{"formula": "cubic Sc2O3", "sg": "Ia-3", "case": "interstitial W, in the lowest form on its migration path", "xc": "HSE06 hybrid DFT", "remark": "not checked against measurements", "relaxation volume (charge state +2, electron reservoir at the VBM) [Å^3]": 13.7, "V_rel (q = +2, E_F = CBM) [Å^3]": 16.3}
{"formula": "α-quartz SiO₂", "sg": "P3₂21, no. 154", "case": "Al_Si-Cuᵢ pair, lowest formation energy configuration for each q", "xc": "r2SCAN meta-GGA", "remark": "not checked against measurements", "relaxation volume (charge state +1, electron reservoir at the VBM) [Å^3]": 13.4, "V_rel (q = +1, E_F = CBM) [Å^3]": 28.3}
{"formula": "4H-SiC", "sg": "P6₃mc, no. 186", "case": "Ti_Si-Nᵢ pair, lowest formation energy configuration for each q", "xc": "HSE06 hybrid DFT", "remark": "not checked against measurements", "relaxation volume (charge state -1, electron reservoir at the VBM) [Å^3]": 16.6, "V_rel (q = -1, E_F = CBM) [Å^3]": 16.2, "change in formation energy per unit tensile biaxial strain in the (001) plane for charge state -1 with the Fermi level at the valence band maximum [meV/%]": -241, "strain derivative of the defect formation energy for uniaxial stress along [100] (tensile strain positive), charge state -1, E_F at the VBM, minimum over defect orientations [meV/%]": -122, "upper limit over orientations of the formation energy vs. tensile strain slope, uniaxial stress along [100], charge -1, Fermi energy at the valence band edge [meV/%]": -42}
{"formula": "wurtzite GaN", "sg": "P63mc", "case": "Fe on Ga's site next to Li on Ga's site, in its lowest form at each charge", "xc": "HSE06 hybrid DFT", "remark": "not checked against measurements", "relaxation volume (charge state -1, electron reservoir at the VBM) [Å^3]": 2.0, "V_rel (q = -1, E_F = CBM) [Å^3]": -4.1, "change in formation energy per unit tensile biaxial strain in the (001) plane for charge state -1 with the Fermi level at the valence band maximum [meV/%]": -31, "strain derivative of the defect formation energy for uniaxial stress along [100] (tensile strain positive), charge state -1, E_F at the VBM, minimum over defect orientations [meV/%]": -20, "upper limit over orientations of the formation energy vs. tensile strain slope, uniaxial stress along [100], charge -1, Fermi energy at the valence band edge [meV/%]": -6}
{"formula": "o-HfO₂", "sg": "Pca2₁, no. 29", "case": "Y_Hf-Y_Hf pair, lowest formation energy configuration for each q", "xc": "r2SCAN meta-GGA", "remark": "the pair may not be bound; not checked against measurements", "relaxation volume (charge state -2, electron reservoir at the VBM) [Å^3]": 15.4, "V_rel (q = -2, E_F = CBM) [Å^3]": 11.9, "change in formation energy per unit tensile biaxial strain in the (001) plane for charge state -2 with the Fermi level at the valence band maximum [meV/%]": -276, "dE^f/dε under [100] uniaxial tension, charge state -2, E_F = E_V [meV/%]": -37}
{"formula": "ZnSe", "case": "V_Se center, lowest formation energy configuration for each q", "xc": "DD-r2SCAN", "remark": "not checked against measurements", "relaxation volume (charge state +2, electron reservoir at the VBM) [Å^3]": 23.7, "V_rel (q = +2, E_F = CBM) [Å^3]": 46.1, "change in formation energy per unit tensile biaxial strain in the (001) plane for charge state +2 with the Fermi level at the valence band maximum [meV/%]": -81, "dE^f/dε under [110] uniaxial tension, charge state +2, E_F = E_V [meV/%]": -41}
{"formula": "GaAs", "case": "Mg_Ga-V_As pair, lowest formation energy configuration for each q", "xc": "DD-r2SCAN", "relaxation volume (charge state -1, electron reservoir at the VBM) [Å^3]": -16.5, "V_rel (q = -1, E_F = CBM) [Å^3]": -34.7, "lowest (most negative or least positive) strain derivative of the formation energy among defect orientations, (001) biaxial tension, charge state -1, Fermi level at the valence band maximum [meV/%]": 56, "max. slope of formation energy vs. (001) biaxial tensile strain across orientational variants of the defect, q = -1, E_F = VBM [meV/%]": 152, "strain derivative of the defect formation energy for uniaxial stress along [110] (tensile strain positive), charge state -1, E_F at the VBM, minimum over defect orientations [meV/%]": -1, "upper limit over orientations of the formation energy vs. tensile strain slope, uniaxial stress along [110], charge -1, Fermi energy at the valence band edge [meV/%]": 91}
{"formula": "ZnO", "case": "Pt_Zn center, lowest formation energy configuration for each q", "xc": "DD-r2SCAN", "remark": "the spin is unsure; not checked against measurements", "defect relaxation volume for q = 0 [Å^3]": 7.9, "strain derivative of the formation energy in charge state 0 under tensile biaxial strain in the (001) plane [meV/%]": -219, "minimum ∂E_form/∂ε over orientations, uniaxial tension along [100] with lateral relaxation, charge state 0 [meV/%]": -114, "highest slope of formation energy vs. tensile strain among defect orientations, uniaxial stress along [100], charge 0 [meV/%]": -33}